formula	symmetry	method	result
AlAs2B3P2	Cmm2, no. 35	DFT-r2SCAN	volumetric mass density 3.786 g/cm³; average distance from each atom to its closest neighbor 2.090 Å; a 6.920 Å; b-axis lattice constant 6.983 Å; unit-cell edge length c 4.923 Å; mean bond length between the As site and its 4 nearest neighbours 2.168 Å
CSi9	I-4, no. 82	DFT-PBEsol	volumetric mass density 2.502 g/cm³; average distance from each atom to its closest neighbor 2.130 Å; a 8.205 Å; unit-cell edge length c 5.221 Å; mean bond length between the C site and its 4 nearest neighbours 1.931 Å
As3Ga6P2Sb	P3m1, no. 156	DFT-r2SCAN	volumetric mass density 5.006 g/cm³; average distance from each atom to its closest neighbor 2.429 Å; a 3.997 Å; unit-cell edge length c 19.82 Å; mean bond length between the Ga site and its 4 nearest neighbours 2.459 Å
N3Ta2Zr	P6_3/mmc, no. 194	DFT-r2SCAN	volumetric mass density 12.16 g/cm³; average distance from each atom to its closest neighbor 2.229 Å; a 2.973 Å; unit-cell edge length c 17.67 Å; mean bond length between the Zr site and its 6 nearest neighbours 2.339 Å
Ga4S2SeTe	Cm, no. 8	HSE06+D3	volumetric mass density 4.493 g/cm³; average distance from each atom to its closest neighbor 2.395 Å; a 16.70 Å; b-axis lattice constant 3.770 Å; unit-cell edge length c 6.487 Å; conventional unit cell angle β 95.82 deg
CdLi2S4Sn	I-42m, no. 121	DFT-r2SCAN	volumetric mass density 3.415 g/cm³; average distance from each atom to its closest neighbor 2.431 Å; a 5.663 Å; unit-cell edge length c 11.32 Å; mean bond length between the Li site and its 4 nearest neighbours 2.425 Å
AuCuSn	Imm2, no. 44	DFT-r2SCAN	volumetric mass density 10.85 g/cm³; average distance from each atom to its closest neighbor 2.700 Å; a 3.654 Å; b-axis lattice constant 4.438 Å; unit-cell edge length c 7.159 Å; mean bond length between the Cu site and its 4 nearest neighbours 2.719 Å
Mg3S4Se2Zn3	P3m1, no. 156	DFT-r2SCAN	volumetric mass density 3.459 g/cm³; average distance from each atom to its closest neighbor 2.403 Å; a 3.979 Å; unit-cell edge length c 19.44 Å; mean bond length between the Mg site and its 4 nearest neighbours 2.450 Å
PbSeSnTe3Zn2	Pm, no. 6	DFT-HSE06	volumetric mass density 6.069 g/cm³; average distance from each atom to its closest neighbor 2.697 Å; a 7.384 Å; b-axis lattice constant 4.260 Å; unit-cell edge length c 8.347 Å; conventional unit cell angle β 106.9 deg
AgAlMg2	P6_3/mmc, no. 194	DFT-r2SCAN	volumetric mass density 3.957 g/cm³; average distance from each atom to its closest neighbor 2.745 Å; a 4.534 Å; unit-cell edge length c 8.649 Å; mean bond length between the Ag site and its 11 nearest neighbours 2.869 Å
Br2O2SSr4	C2/m, no. 12	DFT-r2SCAN	volumetric mass density 3.942 g/cm³; b-axis lattice constant 4.171 Å; unit-cell edge length c 7.663 Å; conventional unit cell angle β 109.5 deg; average Sr-site bond length (first coordination sphere) 2.360 Å
HfPt2S6	C2/m, no. 12	r²SCAN+D3(BJ)	volumetric mass density 6.857 g/cm³; average distance from each atom to its closest neighbor 2.407 Å; a 11.71 Å; b-axis lattice constant 3.565 Å; unit-cell edge length c 9.856 Å; conventional unit cell angle β 116.4 deg
Hg2MgS5Zn2	Imm2, no. 44	DFT-HSE06	volumetric mass density 5.222 g/cm³; average distance from each atom to its closest neighbor 2.439 Å; a 3.993 Å; b-axis lattice constant 3.997 Å; unit-cell edge length c 28.55 Å; mean bond length between the S site and its 4 nearest neighbours 2.457 Å
BSeTiZr	R3m, no. 160	DFT-PBEsol	volumetric mass density 6.154 g/cm³; average distance from each atom to its closest neighbor 2.382 Å; a 3.413 Å; unit-cell edge length c 18.36 Å; mean bond length between the B site and its 6 nearest neighbours 2.324 Å
Ge3Sn2	R3m, no. 160	DFT-r2SCAN	volumetric mass density 5.471 g/cm³; average distance from each atom to its closest neighbor 2.558 Å; a 4.276 Å; unit-cell edge length c 52.37 Å; average distance between Ge and its 4 nearest neighbours 2.591 Å
Hg4SSe2Te	I-42m, no. 121	DFT-r2SCAN	volumetric mass density 7.750 g/cm³; average distance from each atom to its closest neighbor 2.636 Å; a 6.221 Å; unit-cell edge length c 12.40 Å; average distance between Hg and its 4 nearest neighbours 2.693 Å
In2Ga3Sb2As3	Imm2	DFT-r2SCAN	volumetric mass density 5.491 g/cm³; average distance from each atom to its closest neighbor 2.562 Å; a 4.244 Å; b-axis lattice constant 4.273 Å; unit-cell edge length c 30.25 Å; mean bond length between the Sb site and its 4 nearest neighbours 2.703 Å
BiSSb3SeTe4	Cm, no. 8	r²SCAN+D3(BJ)	volumetric mass density 6.480 g/cm³; average distance from each atom to its closest neighbor 2.904 Å; a 20.20 Å; b-axis lattice constant 4.200 Å; unit-cell edge length c 7.277 Å; conventional unit cell angle β 96.92 deg
As5Nb6P	P-62m, no. 189	DFT-r2SCAN	volumetric mass density 7.686 g/cm³; average distance from each atom to its closest neighbor 2.595 Å; a 5.914 Å; unit-cell edge length c 6.870 Å; mean bond length between the Nb site and its 6 nearest neighbours 2.615 Å
Sr2MgZr3N6	C2/m	DFT-r2SCAN	volumetric mass density 5.592 g/cm³; average distance from each atom to its closest neighbor 2.305 Å; a 5.784 Å; b-axis lattice constant 10.02 Å; unit-cell edge length c 6.022 Å; conventional unit cell angle β 108.6 deg
As4Ir4SSe3	R3, no. 146	DFT-HSE06	volumetric mass density 10.79 g/cm³; average distance from each atom to its closest neighbor 2.408 Å; a 8.324 Å; unit-cell edge length c 10.29 Å; mean bond length between the As site and its 4 nearest neighbours 2.435 Å
BeSe4TeZn4	Imm2, no. 44	DFT-r2SCAN	volumetric mass density 5.230 g/cm³; average distance from each atom to its closest neighbor 2.426 Å; a 3.998 Å; b-axis lattice constant 3.998 Å; unit-cell edge length c 28.37 Å; mean bond length between the Be site and its 4 nearest neighbours 2.316 Å
SrAgZnGe2	I-4m2	DFT-r2SCAN	volumetric mass density 6.471 g/cm³; average distance from each atom to its closest neighbor 2.723 Å; a 4.379 Å; unit-cell edge length c 10.87 Å; mean bond length between the Zn site and its 4 nearest neighbours 2.635 Å
Ag2AuHf	I4/mmm, no. 139	DFT-PBEsol	volumetric mass density 14.03 g/cm³; average distance from each atom to its closest neighbor 2.903 Å; a 4.154 Å; unit-cell edge length c 8.112 Å; mean bond length between the Hf site and its 12 nearest neighbours 2.914 Å